Computed values

- Ra₂LaHg₂Zn (P4/mmm, No. 123): r2SCAN density 8.42 g/cm³, cohesive energy 1.92 eV/atom, states at Fermi level 0.672 per eV per atom
- NaCaIn₂S₄ (Imma, No. 74): r2SCAN density 3.94 g/cm³, energy above competing phases 133 meV/atom, cohesive energy 3.68 eV/atom, states at Fermi level 0.21 per eV per atom
- LiPd₃H₄ (Pbam, No. 55): r2SCAN density 7.47 g/cm³, energy above competing phases 44 meV/atom, cohesive energy 3.11 eV/atom, states at Fermi level 0.19 per eV per atom
- Bi8SiF6 (C2/c): r2SCAN density 8.10 g/cm³, energy above competing phases 56 meV/atom, cohesive energy 3.42 eV/atom
- Bi₂Zn₃O₆ (I4̄3m, No. 217): r2SCAN density 6.06 g/cm³, energy above competing phases 72 meV/atom
- Ni₃Pt (P6₃/mmc, No. 194): r2SCAN density 12.89 g/cm³, energy above competing phases 32 meV/atom, cohesive energy 4.94 eV/atom, states at Fermi level 0.86 per eV per atom
- KSrBi₂O₆ (I4̄2m, No. 121): r2SCAN density 7.09 g/cm³, energy above competing phases 16 meV/atom, cohesive energy 4.06 eV/atom, states at Fermi level 0.09 per eV per atom
- Mg₈CuAg₂In₃ (P4/mmm, No. 123): r2SCAN density 4.77 g/cm³, energy above competing phases 36 meV/atom, cohesive energy 2.30 eV/atom, states at Fermi level 0.35 per eV per atom
- Ca2TeF2 (P-3m1): r2SCAN density 3.91 g/cm³, energy above competing phases 133 meV/atom, cohesive energy 4.82 eV/atom
- WSe2 (C2/m): r2SCAN+rVV10 density 8.87 g/cm³, energy above competing phases 96 meV/atom, cohesive energy 5.12 eV/atom, states at Fermi level 0.14 per eV per atom [lab value: WSe2 (P63/mmc): cohesive energy 5.13 eV per atom (heats of formation); WSe2 (hexagonal, P63/mmc): density 9.2 g/cm³ (298 K)]
- Na4Sn2P2Cl3 (R-3m): r2SCAN density 3.28 g/cm³, energy above competing phases 3 meV/atom, cohesive energy 3.22 eV/atom, states at Fermi level 0.12 per eV per atom
- SnGeSi₄ (R3̄m, No. 166): r2SCAN density 3.68 g/cm³, energy above competing phases 97 meV/atom, cohesive energy 4.21 eV/atom
- Lu3InO6 (R-3): r2SCAN density 8.89 g/cm³, energy above competing phases 18 meV/atom, cohesive energy 6.58 eV/atom
- CaBiScTiO6 (R3): r2SCAN density 5.79 g/cm³, cohesive energy 6.00 eV/atom
- manganese nickel nitride antiperovskite: r2SCAN density 6.75 g/cm³, energy above competing phases 53 meV/atom, cohesive energy 4.19 eV/atom, states at Fermi level 0.56 per eV per atom
- Li₂NiSn (F4̄3m, No. 216): r2SCAN density 5.53 g/cm³, energy above competing phases 17 meV/atom, cohesive energy 3.09 eV/atom, states at Fermi level 0.42 per eV per atom
- Bi7Te (Pnnm), no spin: r2SCAN+rVV10 density 9.44 g/cm³, cohesive energy 2.57 eV/atom, states at Fermi level 0.15 per eV per atom
- Fe₅TiO₉ (P3c1, No. 158): r2SCAN density 5.17 g/cm³, energy above competing phases 24 meV/atom, cohesive energy 5.54 eV/atom, states at Fermi level 0.41 per eV per atom
- Ca₂VO₄(O₂) (P2₁/c, No. 14): r2SCAN+U density 3.02 g/cm³, energy above competing phases 0 meV/atom
- Cs₂SnGe (I4̄c2, No. 120): r2SCAN density 4.38 g/cm³, energy above competing phases 17 meV/atom, cohesive energy 2.48 eV/atom
- Dy2MgSi2 (P4/mbm): r2SCAN density 6.25 g/cm³, energy above competing phases -53 meV/atom, states at Fermi level 0.29 per eV per atom
- BeSiP2 (P-4m2): r2SCAN density 2.47 g/cm³, energy above competing phases 8 meV/atom, cohesive energy 4.25 eV/atom
- GeSiO₄ (P3₁21, No. 152): r2SCAN density 3.50 g/cm³, cohesive energy 5.70 eV/atom
- Ti₄SiN₃ (P6₃/mmc, No. 194): r2SCAN density 4.99 g/cm³, energy above competing phases 32 meV/atom, cohesive energy 6.34 eV/atom, states at Fermi level 0.45 per eV per atom
- Tm₂BeB₃C₂ (Pmc2₁, No. 26): r2SCAN density 7.85 g/cm³, energy above competing phases 28 meV/atom, states at Fermi level 0.16 per eV per atom
- K₅InSe₄ (Pbca, No. 61): r2SCAN+rVV10 density 3.01 g/cm³, energy above competing phases 44 meV/atom, cohesive energy 3.04 eV/atom
- tetraarsenic tetrasulfide (As₄S₄) (I4̄2m, No. 121): r2SCAN+rVV10 density 3.39 g/cm³, energy above competing phases 29 meV/atom, cohesive energy 3.20 eV/atom [lab value: As4S4 (realgar, P21/c): density 3.6 g/cm³ (given as specific gravity)]
- NiGe₄As₂ (Pnma, No. 62): r2SCAN density 6.03 g/cm³, energy above competing phases 199 meV/atom, cohesive energy 3.62 eV/atom, states at Fermi level 0.28 per eV per atom
- Rb₂Si₄O₉ (P1̄, No. 2): r2SCAN density 2.81 g/cm³, energy above competing phases -2 meV/atom, cohesive energy 5.91 eV/atom [lab value: Rb2Si4O9 (amorphous): density 2.862 g/cm³]
- Si₁₉As₆H₆F₄ (P3, No. 143): r2SCAN density 2.54 g/cm³, energy above competing phases 42 meV/atom, cohesive energy 4.01 eV/atom
- HfVO₄ (Pca2₁, No. 29): r2SCAN+U density 7.63 g/cm³, energy above competing phases 24 meV/atom
- YPd₅Zn₂ (I4/mmm, No. 139): r2SCAN density 9.96 g/cm³, energy above competing phases 8 meV/atom, cohesive energy 4.17 eV/atom, states at Fermi level 0.31 per eV per atom